DFT results

1. W5Se2 in I4/mmm, tetragonal: GFN1-xTB (tight binding) (remark: doubtful: it relaxed to a cell whose proportions differ from the given one's by over 8%) density of states within about 0.2 eV of the Fermi level 0.672 states/eV per atom, shear modulus (Hill average) 28.10 GPa, Young's modulus (Hill average) 75.56 GPa, elastic constant C11 165.1 GPa, elastic constant C12 53.88 GPa, elastic constant C13 54.68 GPa